When ordered Sc₀.₈In₀.₂N in Immm (under biaxial strain of +1.6% in the (010) plane, other dimensions fixed) is calculated with DFT (PBE), the mean distance to the nearest neighbour is 2.261 Å, the shortest distance from Sc to its first shell of neighbours is 2.242 Å and the longest distance from Sc to its first shell of neighbours is 2.326 Å. When zinc-blende CdS in F-43m (+3% shear strain between [001] and [110]) is calculated with DFT (PBEsol), the mean distance to the nearest neighbour is 2.523 Å, the shortest distance from S to its first shell of neighbours is 2.523 Å and the longest distance from S to its first shell of neighbours is 2.531 Å. We ran PBE+D3(BJ) on WSTe in R3m (keeping the ReSTe lattice) and found that its mean distance to the nearest neighbour is 2.509 Å and its mean distance from the W site to its 3 nearest neighbours is 2.407 Å. We ran DFT (PBE) on MgZnO2 in P3m1 (+4.5% shear strain between [1-100] and [11-20]) and found that its mean distance to the nearest neighbour is 1.994 Å, its shortest distance from Zn to its first shell of neighbours is 2.005 Å and its longest distance from Zn to its first shell of neighbours is 2.008 Å. We ran DFT (PBEsol) on ordered Al₀.₆₂₅In₀.₃₇₅P₀.₂₅As₀.₂₅Sb₀.₅ in Cm (under biaxial strain of +1.6% in the (010) plane, other dimensions fixed) and found that its mean distance to the nearest neighbour is 2.544 Å, its shortest distance from In to its first shell of neighbours is 2.578 Å and its longest distance from In to its first shell of neighbours is 2.793 Å. We ran DFT (PBEsol) on WCo in P6̄m2 (keeping the WRu lattice) and found that its mean distance to the nearest neighbour is 2.724 Å and its mean distance from the Co site to its 12 nearest neighbours is 2.739 Å. We ran DFT (PBEsol) on La₈Te in P6̄2m (strained +1.5% in shear between [112̄0] and [11̄00]) and found that its mean distance to the nearest neighbour is 3.371 Å, its shortest distance from Te to its first shell of neighbours is 3.221 Å and its longest distance from Te to its first shell of neighbours is 3.828 Å. We ran r2SCAN meta-GGA on TaNbO₅ in Pmc2₁ (under biaxial strain of -2.25% in the (001) plane, other dimensions fixed) and found that its mean distance to the nearest neighbour is 1.853 Å, its shortest distance from Ta to its first shell of neighbours is 1.821 Å and its longest distance from Ta to its first shell of neighbours is 2.044 Å. We ran r2SCAN+D3(BJ) on ordered HgCl₀.₅I₀.₅ in I4mm (under uniaxial strain of +3% in the [110] direction, other dimensions fixed) and found that its mean distance to the nearest neighbour is 2.563 Å, its shortest distance from I to its first shell of neighbours is 2.721 Å and its longest distance from I to its first shell of neighbours is 2.721 Å. We ran DFT (PBE) on ordered Sn₀.₁₂₅Si₀.₈₇₅ in P4̄3m (keeping the GeSi₇ lattice) and found that its mean distance to the nearest neighbour is 2.364 Å and its mean distance from the Sn site to its 4 nearest neighbours is 2.502 Å. We ran DFT (PBE) on NiAs-type molybdenum mononitride (under uniaxial strain of +3% in the [11̄00] direction, other dimensions fixed) and found that its mean distance to the nearest neighbour is 2.193 Å, its shortest distance from N to its first shell of neighbours is 2.193 Å and its longest distance from N to its first shell of neighbours is 2.201 Å. We ran DFT (PBEsol) on a sheet of W2MoO6 and found that its mean distance to the nearest neighbour is 2.021 Å, its height between the outermost atoms is 2.446 Å, its lattice constant a is 2.804 Å, its lattice constant b is 14.57 Å and its mean distance from the O site to its 3 nearest neighbours is 2.028 Å. We ran r2SCAN meta-GGA on Ta₂Ni in I4/mcm (keeping the Zr₂Ni lattice) and found that its mean distance to the nearest neighbour is 2.714 Å and its mean distance from the Ta site to its 15 nearest neighbours is 3.152 Å. We ran DFT (PBE) on a sheet of Hf2Sn2TeS3Se4 (-1% biaxial strain in its plane) and found that its mean distance to the nearest neighbour is 2.594 Å, its height between the outermost atoms is 3.408 Å, its shortest distance from Hf to its first shell of neighbours is 2.448 Å and its longest distance from Hf to its first shell of neighbours is 2.993 Å. We ran DFT (PBE) on Sb₂NAs in P4̄m2 (keeping the In₂NAs lattice) and found that its mean distance to the nearest neighbour is 2.326 Å and its mean distance from the Sb site to its 2 nearest neighbours is 2.191 Å. We ran DFT (PBEsol) on ScCu₂PS₂ in I4/mmm (under uniaxial strain of -3% in the [100] direction, other dimensions fixed) and found that its mean distance to the nearest neighbour is 2.371 Å, its shortest distance from S to its first shell of neighbours is 2.279 Å and its longest distance from S to its first shell of neighbours is 2.564 Å. We ran DFT (PBE) on a sheet of Cu2Ga2SSe3 and found that its mean distance to the nearest neighbour is 2.377 Å, its height between the outermost atoms is 3.489 Å, its lattice constant a is 3.759 Å, its lattice constant b is 6.998 Å and its mean distance from the Cu site to its 4 nearest neighbours is 2.403 Å. When In4AlPAs4 in Cm (-3% biaxial strain in the (010) plane, other dimensions held) is calculated with r2SCAN meta-GGA, the mean distance to the nearest neighbour is 2.494 Å, the shortest distance from As to its first shell of neighbours is 2.402 Å and the longest distance from As to its first shell of neighbours is 2.590 Å. We ran r2SCAN meta-GGA on TiVN₂ in Pmm2 (under biaxial strain of +2% in the (010) plane, other dimensions fixed) and found that its mean distance to the nearest neighbour is 2.113 Å, its shortest distance from V to its first shell of neighbours is 2.098 Å and its longest distance from V to its first shell of neighbours is 2.126 Å. We ran DFT (PBEsol) on ReO3-type iron(III) fluoride in Pm3̄m (under biaxial strain of +1.6% in the (001) plane, other dimensions fixed) and found that its mean distance to the nearest neighbour is 1.946 Å, its shortest distance from Fe to its first shell of neighbours is 1.930 Å and its longest distance from Fe to its first shell of neighbours is 1.961 Å. We ran DFT (PBEsol) on Co9Ag2Cu in Pm (+1.5% shear strain between [100] and [010]) and found that its mean distance to the nearest neighbour is 2.417 Å, its shortest distance from Cu to its first shell of neighbours is 2.426 Å and its longest distance from Cu to its first shell of neighbours is 2.823 Å. We ran DFT (PBEsol) on SnSi₂ in Imm2 (keeping the GeSi₂ lattice) and found that its mean distance to the nearest neighbour is 2.312 Å and its mean distance from the Sn site to its 4 nearest neighbours is 2.454 Å. When B₃N₂P in Imm2 (under uniaxial strain of +1.6% in the [100] direction, other dimensions fixed) is calculated with r2SCAN meta-GGA, the mean distance to the nearest neighbour is 1.644 Å, the shortest distance from N to its first shell of neighbours is 1.593 Å and the longest distance from N to its first shell of neighbours is 1.688 Å. We ran DFT (PBEsol) on NiCuIn₄ in I422 (keeping the AgCuIn₄ lattice) and found that its mean distance to the nearest neighbour is 2.794 Å and its mean distance from the Ni site to its 10 nearest neighbours is 2.818 Å. When BeS₂ in Cccm (under biaxial strain of +4.5% in the (001) plane, other dimensions fixed) is calculated with DFT (PBEsol), the mean distance to the nearest neighbour is 2.126 Å, the shortest distance from S to its first shell of neighbours is 2.126 Å and the longest distance from S to its first shell of neighbours is 2.157 Å. We ran r2SCAN meta-GGA on BiAlO₃ in R3m (under biaxial strain of +2.4% in the (0001) plane, other dimensions fixed) and found that its mean distance to the nearest neighbour is 1.955 Å. We ran DFT (PBEsol) on WTaGeSi₃ in P4mm (strained +2.25% in shear between [100] and [001]) and found that its mean distance to the nearest neighbour is 2.632 Å, its shortest distance from Ta to its first shell of neighbours is 2.644 Å and its longest distance from Ta to its first shell of neighbours is 2.733 Å. We ran DFT (PBE) on LaIr₃Si₂ in P6/mmm (under biaxial strain of -3% in the (0001) plane, other dimensions fixed) and found that its mean distance to the nearest neighbour is 2.555 Å, its shortest distance from La to its first shell of neighbours is 3.168 Å and its longest distance from La to its first shell of neighbours is 3.690 Å. We ran DFT (PBE) on ordered MnIrSn₀.₅Si₀.₅ in Pmn2₁ (under biaxial strain of +2% in the (001) plane, other dimensions fixed) and found that its mean distance to the nearest neighbour is 2.538 Å, its shortest distance from Sn to its first shell of neighbours is 2.615 Å and its longest distance from Sn to its first shell of neighbours is 2.946 Å. We ran DFT (PBEsol) on a two-dimensional structure of In₃Al₂GaO₆ and found that its mean distance to the nearest neighbour is 1.957 Å, its height between the outermost atoms is 4.380 Å, its lattice constant a is 5.503 Å and its mean distance from the O site to its 3 nearest neighbours is 2.022 Å. When indium arsenide (InAs) in Fm3̄m (keeping the InSb lattice) is calculated with DFT (PBEsol), the mean distance to the nearest neighbour is 3.018 Å and the mean distance from the As site to its 6 nearest neighbours is 3.018 Å. When K₂Mg₃Ga₃ in R3m (strained +1.12% in shear between [112̄0] and [11̄00]) is calculated with DFT (PBEsol), the mean distance to the nearest neighbour is 3.056 Å, the shortest distance from Mg to its first shell of neighbours is 3.057 Å and the longest distance from Mg to its first shell of neighbours is 3.613 Å.